First-principles data

formula, space group, system, functional, remark, result
α-quartz SiO2, P3221, "Zr on Si's site next to interstitial Na, charge 0, spin 1/2, about C1 symmetry, nucleus: Zr with 4 O at 1.97 to 2.06 Å, part of the defect and with the most spin", HSE06, this charge is never the stable one, atomic spin population (Voronoi partitioning) 0.685 electrons; integrated s spin density inside the atomic PAW sphere 0.082 electrons; net p-electron spin within the atom's projector augmented-wave sphere -0.002 electrons; d-orbital spin population in the atom's PAW sphere 0.439 electrons; f component of the site's PAW-sphere spin magnetisation 0.001 electrons
wurtzite zinc oxide, #186, "Ag at the Zn position complexed with Li at the Zn position, charge -1, spin 1/2, about Cs symmetry, nucleus: Ag with 4 O at 2.02 to 2.31 Å, part of the defect and with the most spin", r²SCAN on HSE06 geometries, -, atomic spin population (Voronoi partitioning) 0.369 electrons
monoclinic hafnium oxide, -, "Lu at the Hf position complexed with Ti at the Hf position, charge +2, spin 3/2, about C1 symmetry, nucleus: O with 1 Ti at 1.83 Å, 1 Lu at 2.27 Å and 1 Hf at 2.32 Å, 2.55 Å from the atom with the most spin", r²SCAN on HSE06 geometries, -, atomic spin population (Voronoi partitioning) 0.237 electrons
wurtzite AlN, P63mc, "Ca on Al's site next to Y on Al's site, charge +1, spin 1, about Cs symmetry, nucleus: N with 4 Al at 1.85 to 1.90 Å, 2.79 Å from the atom with the most spin, mean of 2 alike", r²SCAN on HSE06 geometries, -, atomic spin population (Voronoi partitioning) 0.069 electrons
hexagonal lanthanum oxide, -, "Sb at the La position, charge +1, spin 1/2, about C3v symmetry, nucleus: La with 7 O at 2.38 to 2.78 Å, 5.3 Å from the atom with the most spin, mean of 3 alike", HSE06, this charge is never the stable one, atomic spin population (Voronoi partitioning) 0.000 electrons
hafnium silicate, #141, "antisite Si on the Hf sublattice complexed with a missing Hf atom, charge -1, spin 1/2, about C1 symmetry, nucleus: Si with 4 O at 1.61 to 1.70 Å, 1.7 Å from the atom with the most spin", HSE06, -, atomic spin population (Voronoi partitioning) -0.005 electrons; integrated s spin density inside the atomic PAW sphere -0.004 electrons; net p-electron spin within the atom's projector augmented-wave sphere -0.009 electrons; d-orbital spin population in the atom's PAW sphere 0.002 electrons
C, Fd-3m, "Mg on C's site next to interstitial C, charge -1, spin 1/2, about Cs symmetry, nucleus: C with 4 C at 1.34 to 1.51 Å, part of the defect, 1.34 Å from the atom with the most spin", r²SCAN on HSE06 geometries, -, atomic spin population (Voronoi partitioning) -0.003 electrons
4H-silicon carbide, -, "Al at the Si position complexed with an interstitial F atom, 4H polytype, charge -1, spin 1/2, on the hexagonal site of Si, about C1 symmetry, nucleus: F with 1 Al at 1.77 Å and 1 Si at 1.83 Å, part of the defect, 2.21 Å from the atom with the most spin", HSE06, this charge is never the stable one, atomic spin population (Voronoi partitioning) 0.065 electrons; integrated s spin density inside the atomic PAW sphere 0.002 electrons; net p-electron spin within the atom's projector augmented-wave sphere 0.054 electrons
diamond cubic Si, Fd-3m, "Au on Si's site next to Ga on Si's site, charge -1, spin 1/2, about Cs symmetry, nucleus: Si with 3 Si at 2.32 to 2.36 Å and 1 Au at 2.36 Å, 4.1 Å from the atom with the most spin", HSE06, -, atomic spin population (Voronoi partitioning) 0.003 electrons; integrated s spin density inside the atomic PAW sphere -0.003 electrons; net p-electron spin within the atom's projector augmented-wave sphere -0.006 electrons; d-orbital spin population in the atom's PAW sphere 0.005 electrons
diamond-cubic germanium, #227, "interstitial Cr atom, at the measured lattice, charge +1, spin 5/2, about Td symmetry, nucleus: Ge with 4 Ge at 2.45 Å, 6.19 Å from the atom with the most spin, mean of 12 alike", r²SCAN on HSE06 geometries, -, atomic spin population (Voronoi partitioning) 0.004 electrons
monoclinic zirconia, -, "Hf at the Zr position complexed with Ta at the Zr position, charge 0, spin 1/2, about C1 symmetry, nucleus: Hf with 7 O at 2.05 to 2.26 Å, part of the defect, 3.45 Å from the atom with the most spin", DD-PBE0 on HSE06 geometries, -, atomic spin population (Voronoi partitioning) 0.000 electrons
tetragonal strontium titanate, #140, "Ni at the Ti position, charge -1, spin 1/2, about C1 symmetry, nucleus: Ti with 6 O at 1.89 to 2.04 Å, 3.89 Å from the atom with the most spin", PBEsol on HSE06 geometries, some of the distortion may be the host's own, atomic spin population (Voronoi partitioning) 0.002 electrons
ordered Hf0.5Zr0.5O2, #7, "Al at the Zr position complexed with F at the O position, polar orthorhombic phase, Hf and Zr in alternate (001) planes, charge -1, spin 1/2, on the O site with 1 Hf and 2 Zr at a mean 2.11 Å, about C1 symmetry, nucleus: Zr with 7 O at 2.06 to 2.29 Å, 3.49 Å from the atom with the most spin", r²SCAN on HSE06 geometries, -, atomic spin population (Voronoi partitioning) 0.065 electrons
rutile tin dioxide, -, "Zn at the Sn position, charge +2, spin 2, about C2v symmetry, nucleus: Sn with 6 O at 2.00 to 2.16 Å, 2.16 Å from the atom with the most spin, mean of 2 alike", DD-PBE0 on HSE06 geometries, "a lower, rearranged state exists", atomic spin population (Voronoi partitioning) -0.006 electrons
C-type yttrium oxide, -, "Al at the Y position complexed with an interstitial H atom, charge 0, spin 1/2, on the Y site with 6 O at a mean 2.28 Å, about C1 symmetry, nucleus: Y with 6 O at 2.20 to 2.46 Å, 3.97 Å from the atom with the most spin", HSE06, this charge is never the stable one, atomic spin population (Voronoi partitioning) 0.010 electrons; integrated s spin density inside the atomic PAW sphere 0.003 electrons; net p-electron spin within the atom's projector augmented-wave sphere 0.012 electrons; d-orbital spin population in the atom's PAW sphere 0.009 electrons; f component of the site's PAW-sphere spin magnetisation 0.003 electrons
zinc-blende Si0.5Ge0.5, -, "Y at the Si position, an ordered alloy, charge 0, spin 1/2, about Cs symmetry, nucleus: Si with 4 Ge at 2.37 to 2.42 Å, 2.37 Å from the atom with the most spin, mean of 2 alike", r²SCAN on HSE06 geometries, sensitive to the k-mesh, atomic spin population (Voronoi partitioning) 0.015 electrons
beta-silicon nitride, -, "Hg at the Si position, charge -1, spin 1/2, about Cs symmetry, nucleus: Si with 4 N at 1.69 to 1.73 Å, 1.69 Å from the atom with the most spin", PBEsol on HSE06 geometries, -, atomic spin population (Voronoi partitioning) 0.007 electrons
zinc-blende gallium phosphide, #216, "Cd at the Ga position complexed with an interstitial H atom, charge -1, spin 1/2, about C3v symmetry, nucleus: P with 1 H at 1.51 Å, 3 Ga at 2.35 to 2.36 Å and 1 Cd at 2.68 Å, 1.51 Å from the atom with the most spin", PBEsol on HSE06 geometries, this charge is never the stable one, atomic spin population (Voronoi partitioning) 0.111 electrons
cubic gallium arsenide, -, "N at the As position complexed with Se at the As position, charge 0, spin 1/2, about Cs symmetry, nucleus: Ga with 1 N at 2.07 Å and 3 As at 2.49 to 2.50 Å, 3.29 Å from the atom with the most spin", PBEsol on HSE06 geometries, this charge is never the stable one; the cell is far too small for this state, atomic spin population (Voronoi partitioning) 0.022 electrons
c-indium oxide, -, "vanadium at the In position, charge 0, spin 1, on the In site with 6 O at a mean 2.19 Å, about C2 symmetry, nucleus: In with 6 O at 2.14 to 2.23 Å, 3.33 Å from the atom with the most spin, mean of 2 alike", HSE06, -, atomic spin population (Voronoi partitioning) 0.005 electrons; integrated s spin density inside the atomic PAW sphere 0.004 electrons; net p-electron spin within the atom's projector augmented-wave sphere 0.002 electrons
wurtzite gallium nitride, #186, "Mn at the Ga position complexed with Si at the Ga position, charge 0, spin 5/2, about Cs symmetry, nucleus: Si with 4 N at 1.74 to 1.79 Å, part of the defect, 3.18 Å from the atom with the most spin", PBEsol on HSE06 geometries, -, atomic spin population (Voronoi partitioning) 0.011 electrons